{"formula": "a-InGaZnO₄ (cooling rate 3 K/ps)", "case": "O atom (bonded to 2 Ga and 1 Zn; 2.99 Å from the defect) at an O vacancy (charge 0; the missing O was bonded to 1 Ga and 2 Zn; nearest metals Zn at 1.5 Å, Ga at 1.7 Å, Zn at 1.9 Å, Zn at 3.2 Å and Zn at 3.5 Å)", "xc": "r2SCAN", "remark": "not checked against measurements; a learned potential made the glass; with the core hole its sign may differ", "initial-state O 1s binding-energy shift (relative to its element's mean in the defect-free film) [eV]": -0.10, "initial-state O 1s binding-energy shift (relative to the same atom without the defect) [eV]": -0.19}